Relaxed structures from a DFT study of Lu on Hf's site next to Ti on Hf's site in HfO2 (P21/c)

They can include metastable forms, forms that only their symmetry keeps from distorting, and reference structures, such as a clean host or a free molecule. Many lattices were held, and may come from another functional. Learned potentials proposed many of the starting structures, and made any amorphous part.

A supercell with the defect (46 Hf, 1 Lu, 96 O and 1 Ti atoms, charge +2, net moment 3 μB), relaxed in HSE06:
144
Lattice="-4.2489 10.3633 -5.2169 4.2489 10.3633 5.2169 11.0918 -5.1816 -5.2374" pbc="T T T"
Lu 7.73 5.311 -9
O 6.174 6.552 -7.878
O 6.6 3.797 -7.712
O 6.644 9.06 -7.729
O 8.487 0.914 -7.09
O 3.355 6.05 -7.027
O 8.612 6.035 -7.016
O 8.475 11.212 -7.027
Hf 5.077 4.968 -6.755
Hf 5.066 10.165 -6.765
Hf 7.284 2.378 -6.325
Hf 2.2 7.558 -6.308
Hf 7.209 7.61 -6.295
O 8.996 3.566 -6.066
O 9.014 8.563 -6.092
O 9.013 -1.69 -6.038
O 3.904 3.456 -6.026
O 3.901 8.66 -6.019
O -1.223 8.642 -5.947
O 10.817 -3.915 -5.392
O 10.853 1.257 -5.373
O 10.888 6.381 -5.353
O 5.746 1.256 -5.347
O 5.709 6.433 -5.315
O 0.589 6.487 -5.319
O 0.669 11.636 -5.337
O 5.734 11.614 -5.339
O 10.914 11.558 -5.323
O 6.214 3.927 -5.114
O 1.062 9.093 -5.082
O 6.222 9.088 -5.126
O 8.073 1.717 -4.467
O 8.044 6.847 -4.491
O 2.916 6.916 -4.412
O -2.146 12.134 -4.398
O 2.953 12.104 -4.419
O 8.045 12.064 -4.436
Hf 4.644 2.815 -4.153
Hf 9.765 2.816 -4.155
Hf 9.735 7.94 -4.166
Hf 9.782 -2.387 -4.144
Ti -0.257 7.992 -4.071
Hf 4.638 7.981 -4.129
Hf -0.457 13.175 -4.145
Hf 4.667 13.187 -4.131
Hf 9.728 13.159 -4.144
Hf 6.894 0.218 -3.722
Hf 11.984 0.216 -3.712
Hf 1.763 5.396 -3.699
Hf 6.86 5.385 -3.694
Hf 11.998 5.401 -3.701
Hf 11.919 10.485 -3.664
Hf 1.798 10.598 -3.706
Hf 6.867 10.573 -3.7
Hf 6.873 15.765 -3.704
O -1.493 9.221 -3.526
O 8.592 -0.872 -3.427
O 3.48 4.317 -3.426
O 8.577 4.289 -3.41
O 3.495 9.513 -3.424
O 8.584 9.453 -3.432
O 3.472 14.688 -3.384
O 8.591 14.684 -3.433
O 0.207 6.586 -2.761
O 5.299 1.328 -2.735
O 10.421 1.353 -2.748
O 5.301 6.513 -2.715
O 10.417 6.524 -2.743
O 0.178 11.656 -2.73
O 5.313 11.701 -2.727
O 10.403 11.671 -2.744
O 5.307 16.887 -2.719
O 5.797 -1.32 -2.488
O 5.786 3.843 -2.505
O 0.651 3.865 -2.496
O 10.9 3.856 -2.528
O 0.771 9 -2.519
O 5.786 9.024 -2.507
O 10.904 9.033 -2.507
O 0.677 14.199 -2.487
O 5.787 14.216 -2.5
O 2.501 0.827 -1.759
O 7.616 0.898 -1.839
O 2.491 6.014 -1.805
O 7.631 6.079 -1.837
O 12.72 6.053 -1.827
O 2.496 11.228 -1.807
O 7.616 11.232 -1.829
O 2.521 16.483 -1.755
Hf 4.287 -0.127 -1.556
Hf -0.906 4.974 -1.529
Hf 4.228 4.962 -1.531
Hf 9.339 4.976 -1.543
Hf -0.718 10.072 -1.513
Hf 9.315 10.143 -1.531
Hf 4.233 10.155 -1.53
Hf -0.92 15.287 -1.535
Hf 4.233 15.34 -1.518
Hf 1.328 2.383 -1.061
Hf 6.469 2.408 -1.086
Hf 11.544 2.373 -1.105
Hf 1.369 7.521 -1.079
Hf 6.44 7.555 -1.084
Hf 11.559 7.556 -1.081
Hf 1.345 12.74 -1.072
Hf 6.442 12.736 -1.092
Hf 1.202 17.895 -1.144
O 3.069 3.445 -0.825
O 8.163 3.493 -0.788
O 13.254 3.453 -0.828
O 3.068 8.63 -0.816
O 8.14 8.663 -0.778
O 3.043 13.839 -0.799
O 4.875 6.442 -0.107
O 9.991 6.441 -0.12
O 4.872 11.636 -0.118
O 0.214 19.349 0.036
O 0.244 3.923 0.118
O 5.37 3.945 0.108
O 10.477 3.926 0.1
O 0.268 9.077 0.093
O 5.361 9.122 0.108
O 10.459 9.107 0.105
O 0.199 14.235 0.121
O 5.356 14.311 0.103
O 2.073 6.902 0.805
O 7.185 6.887 0.801
O 12.305 6.905 0.788
O 2.073 12.105 0.818
O 7.193 12.057 0.801
O 2.215 17.251 0.811
Hf 3.789 7.991 1.06
Hf 8.901 7.982 1.083
Hf 3.799 13.171 1.08
Hf 6.011 5.391 1.522
Hf 6.008 10.573 1.531
O 2.629 4.333 1.793
O 2.621 9.505 1.792
O 2.608 14.71 1.778
O 7.702 9.438 1.887
O 4.427 6.5 2.503
O 4.472 11.697 2.488
O 4.914 9.008 2.697
Hf 3.337 10.149 3.679
